Computed values

We ran r²SCAN on intermetallic Zr2Zn2Al in Cmmm and found that its total magnetic moment per atom is 0.00 Bohr magnetons per atom.
We ran r²SCAN on a solid solution of silicon in nickel at a temperature of 600 K and found that its ΔG_seg (bulk → GB) is -0.337 eV, its most negative segregation energy is -0.420 eV and its misfit volume ΔV is -0.400 Å³.
We ran r2SCAN+rVV10 with HSE06 band edges on cubic Cu (111) on a monoclinic HfO2 (10-1) substrate (remark: this method failed a lab check: a barrier's change between two metals on one substrate) and found that its Schottky barrier to the conduction band is 2.15 eV and its Schottky barrier to the valence band is 3.52 eV.
When tetragonal MnPt (110) deposited on cubic ZnS (110) is calculated with r2SCAN+rVV10, the minimum distance across the interface d_min is 2.35 Å and the interface dipole barrier is -0.0386 eV.
When Pm-3m LuMg(100) on Pnma LaBO3(101) is calculated with r2SCAN+rVV10, the minimum distance across the interface d_min is 2.26 Å and the interface dipole barrier is 1.78 eV.
When monoclinic MgWO4 (010) deposited on tetragonal Ba4As2O (101) is calculated with r2SCAN+rVV10, the work of separation is 0.789 J m-2, the minimum distance across the interface d_min is 2.59 Å and the interface dipole barrier is 0.909 eV.
We ran HSE06+SOC on the Si0.71875Ge0.28125–Si0.96875Ge0.03125 heterointerface, coherently strained to (110)-oriented Si0.8125Ge0.1875 and found that its CBM of Si0.96875Ge0.03125 relative to Si0.71875Ge0.28125 is -0.114 eV, its VBM of Si0.71875Ge0.28125 relative to Si0.96875Ge0.03125 is 0.201 eV, its computed energy gap of Si0.71875Ge0.28125 is 0.986 eV and its computed energy gap of Si0.96875Ge0.03125 is 1.07 eV.
We ran r2SCAN+rVV10 with HSE06 band edges on hexagonal Ti5Si3 (0001) on a cubic HfO2 (111) substrate (remark: this method failed a lab check: a barrier's change between two metals on one substrate) and found that its Schottky barrier to the conduction band is 1.05 eV and its Schottky barrier to the valence band is 4.38 eV.
We ran r2SCAN+rVV10 on tetragonal Hf3Si2 (100) deposited on cubic Ni (100) and found that its work of separation is 4.72 J m-2, its minimum distance across the interface d_min is 2.25 Å and its Φ(Hf3Si2) − Φ(Ni) is -0.834 eV.
When P63/mmc Be(0001) on Fddd Ag2SO4(001) is calculated with r2SCAN+rVV10 (remark: this method failed a lab check: work of separation), the work of separation is 1.38 J m-2.
We ran r2SCAN+rVV10 on Immm CsS(010) on P-3m1 ZrSe2(0001) and found that its work of separation is 0.334 J m-2, its minimum distance across the interface d_min is 3.18 Å and its interface dipole barrier is -1.55 eV.
When MoSSe on Mo0.25W0.75Te2 is calculated with r2SCAN+rVV10 with HSE06 band edges (remark: this method failed a lab check: barrier for holes), the VBM of Mo0.25W0.75Te2 relative to MoSSe is 0.724 eV.
When cubic Al (111) deposited on tetragonal NbO2 (101) is calculated with r2SCAN+rVV10 (remark: this method failed a lab check: work of separation), the work of separation is 1.14 J m-2.
When 1L-ZrSe2/1L-PtTeSe is calculated with r2SCAN+rVV10 with HSE06 band edges, the CBM of ZrSe2 relative to PtTeSe is -0.353 eV.
We ran r2SCAN+rVV10 on the interface between Tl (0001) and SiO2 (101) (α-cristobalite structure) and found that its separation between the metal and substrate slabs is 2.82 Å.
When hexagonal NbB2 (0001) deposited on orthorhombic SrTa2O6 (100) is calculated with r2SCAN+rVV10, the minimum distance across the interface d_min is 1.97 Å and the interface dipole barrier is 0.993 eV.